Calculated properties

Crystal & Symmetry & Case & measured & Theory & Result \\
\hline
BeO (beryllium oxide) & P4$_{2}$/mnm, no. 136 & biaxial ε$_{∥}$ = +2.4%, (100) plane & unstrained BeO (bromellite (wurtzite type), P63mc): refractive index 1.719 (at 589 nm); unstrained BeO (wurtzite, P63mc): exciton binding energy 175 meV, or 0.175 eV & HSE06+BSE & binding energy of the lowest direct exciton 0.665 eV; energy of the lowest bright exciton 8.042 eV; refractive index at 589 nm with excitons 1.762 \\
PtS & P42/mmc & -2.4% biaxial strain in the (110) plane & - & optB86b-vdW & lowest optical phonon at the zone centre (negative if imaginary) 102.8 cm⁻¹ \\
Ti2Pt2GaSb & I-42d & - & - & DFT (PBEsol) & bulk modulus 153 GPa \\
TiNbNi2Zn2 & P-3m1 & at 10 GPa & - & r2SCAN meta-GGA & volume 13 Å³ per atom \\